DFT results

K10O3I4 (space group I4/mmm) was studied in r2SCAN meta-GGA, where its shear elastic modulus equals 11 GPa and its Young modulus equals 27 GPa.
Experimentally, ZrB2 (P6/mmm) has a shear modulus of 221.2 GPa and a Young's modulus of 525 GPa (298 K, polycrystal average from single-crystal elastic constants). Within DFT-LDA, AlB2-type ZrB2 is found to have a shear elastic modulus of 250 GPa and a Young modulus of 568 GPa.
Within r2SCAN+rVV10, BiS2 (space group C2/m, monoclinic) is found to have a shear elastic modulus of 21 GPa and a Young modulus of 52 GPa.
anti-CdI2-type Ti2O (space group P-3m1) was studied in r2SCAN+D4, where its shear elastic modulus equals 122 GPa and its Young modulus equals 305 GPa.
Within r2SCAN+rVV10, Nb3Ag2 (space group I4/mmm, tetragonal) is found to have a shear elastic modulus of 62 GPa and a Young modulus of 164 GPa.
Within r2SCAN meta-GGA, Cs2Zn3S4 (space group Ibam, orthorhombic) is found to have a shear elastic modulus of 19 GPa and a Young modulus of 47 GPa.
DyFeBr (space group R-3m, rhombohedral) was studied in r2SCAN meta-GGA, where its shear elastic modulus equals 14 GPa and its Young modulus equals 36 GPa.
SrTiSi2O7 (space group Cmcm) was studied in r2SCAN meta-GGA, where its shear elastic modulus equals 50 GPa and its Young modulus equals 130 GPa.